| formula | system | functional | remark | ¹⁷O quadrupole coupling C_Q (eQV_zz/h) [MHz] |
|---|---|---|---|---|
| glassy InGaZnO4 | O atom (bonded to 1 In and 2 Ga; 3.69 Å from the defect) at interstitial H (charge -1; as a hydroxyl; nearest metals Ga at 2.5 Å, Ga at 2.5 Å, Zn at 2.6 Å, Zn at 3.0 Å and In at 3.3 Å) | HSE06 on r2SCAN geometries | such values missed their lab check; a learned potential made the glass; it may ionize in a larger cell; metals trap two of the electrons, and in HSE06 such forms are almost never as stable as charge +1; includes a lasting rearrangement of the glass; the sign means little, as η is near 1 | -4.33 |